First-principles data

We ran r2SCAN + Landauer transport on the metal-to-metal interface of fcc Rh(001) with an interfacial O dose of 3.5 × 10¹⁴ at/cm² (stacking from bottom to top, close-packed rows parallel) (remark: this method missed its lab check on sharp joins of pure metals; an idealized interface) and found that its specific resistance is 0.150 fΩ m², its mean electron reflection probability is 26.2 % and its Landauer conductance per area is 1.747 ×10¹⁵ S/m².

When PH₂(ads) on Ru(0001) is calculated with rev-vdW-DF2, the net Bader charge on the adsorbate is -0.16 e, the work function change on adsorption (one adsorbate per 1.02 nm²) is -0.12 eV and the highest harmonic wavenumber of the adsorbate is 1493 cm-1.

When an O atom (bonded to 1 In, 2 Ga and 1 Zn; 3.56 Å from the defect) at interstitial H (charge +1; as a hydroxyl; nearest metals Ga at 2.4 Å, Zn at 2.5 Å, Ga at 3.2 Å, In at 3.3 Å and In at 3.6 Å) in amorphous phase of In-Ga-Zn-O with 1:1:2 cation stoichiometry is calculated with r²SCAN (remark: such values missed their lab check; a learned potential made the glass), the quadrupole coupling C_Q of ¹⁷O is 2.22 MHz and the field-gradient asymmetry η is 0.84.

We ran r2SCAN + harmonic transition-state theory on a non-bridging O with a dangling bond, bonded to one Si, near the SiO₂/Si(001) interface of model 2 (3.4 Å into the amorphous SiO2 from interface 2, total charge 0, reaction: O-H + H′2 → O-H′ + HH′) (remark: one path at one site in one model; only H's modes are counted; no tunnelling; the same calculation in HSE06 missed its lab check) and found that its kinetic isotope effect on the forward rate, hydrogen over deuterium (at 125 °C) is 3.2, its kinetic isotope effect on the forward rate, hydrogen over deuterium (at 400 °C) is 2.5, its kinetic isotope effect on the reverse rate, hydrogen over deuterium (at 125 °C) is 3.1 and its kinetic isotope effect on the reverse rate, hydrogen over deuterium (at 400 °C) is 2.5.